Q: What does DFT (r2SCAN) give for Y2Rh3Ga5 in Ibam?
A: The 450 nm reflectance is 41 %, the 550 nm reflectance is 48 %, the 633 nm reflectance is 52 % and the 650 nm reflectance is 53 %.

Q: What does DFT (r2SCAN) give for orthorhombic Zn3Y2Si in Pmc2_1, orthorhombic?
A: The 450 nm reflectance is 44 %, the 550 nm reflectance is 54 %, the 633 nm reflectance is 54 % and the 650 nm reflectance is 53 %.

Q: What does DFT (r2SCAN) give for rhombohedral Ti2SbP in R3m, rhombohedral?
A: The 450 nm reflectance is 45 %, the 550 nm reflectance is 47 %, the 633 nm reflectance is 49 % and the 650 nm reflectance is 50 %.

Task: estimate the DFT (r2SCAN) result for cubic GaGd3N in Pm-3m, cubic.
Answer: 450 nm reflectance 45 %, 550 nm reflectance 53 %, 633 nm reflectance 51 % and 650 nm reflectance 51 %

Task: estimate the DFT (r2SCAN) result for rhombohedral Cu2RhBa in R3m, rhombohedral.
Answer: 450 nm reflectance 51 %, 550 nm reflectance 53 %, 633 nm reflectance 50 % and 650 nm reflectance 49 %

Task: estimate the DFT (r2SCAN) result for tetragonal AgPdLa2As2O2 in P-4m2, tetragonal.
Answer: 450 nm reflectance 34 %, 550 nm reflectance 30 %, 633 nm reflectance 21 % and 650 nm reflectance 19 %

Task: estimate the DFT (r2SCAN) result for tetragonal Ni12TaSi3 in P4/mmm, tetragonal.
Answer: 450 nm reflectance 56 %, 550 nm reflectance 63 %, 633 nm reflectance 67 % and 650 nm reflectance 66 %

Task: estimate the DFT (r2SCAN) result for tetragonal Pt2RhY in P4/mmm, tetragonal.
Answer: 450 nm reflectance 56 %, 550 nm reflectance 45 %, 633 nm reflectance 54 % and 650 nm reflectance 57 %

Task: estimate the r²SCAN+rVV10 result for tetragonal Bi4Ag3PdBa2 in P-4m2, tetragonal.
Answer: 450 nm reflectance 48 %, 550 nm reflectance 43 %, 633 nm reflectance 40 % and 650 nm reflectance 40 %

Q: What does DFT (r2SCAN) give for trigonal Zn2YbAs2 in P-3m1, trigonal?
A: The 450 nm reflectance is 42 %, the 550 nm reflectance is 35 %, the 633 nm reflectance is 32 % and the 650 nm reflectance is 32 %.

Q: What does DFT (r2SCAN) give for triclinic MoNb4Ta2 in P-1, triclinic?
A: The 450 nm reflectance is 55 %, the 550 nm reflectance is 55 %, the 633 nm reflectance is 57 % and the 650 nm reflectance is 58 %.

Task: estimate the DFT (r2SCAN) result for orthorhombic Pt3La2As in Fmmm, orthorhombic.
Answer: 450 nm reflectance 47 %, 550 nm reflectance 46 %, 633 nm reflectance 52 % and 650 nm reflectance 52 %